DFT results

## OH-terminated α-cristobalite SiO₂(101) with 4.9 single Si-OH groups per nm², band of the Si-O stretch of OH bonded to Hf and Si (one mode per cell) at the reacting site before the step O-HfBr3* + H2O → O-HfBr2(OH)* + HBr (earlier: HfBr4 binds at O-H and loses Br as HBr), 1.6 nm² cell
r2SCAN+rVV10 results
remark: such values missed their lab check in r2SCAN+rVV10; less sure, as it couples to atoms that were held
vibrational frequency in the harmonic approximation: 825 cm^-1
harmonic vibrational frequency upon H-to-D isotopic substitution: 808 cm^-1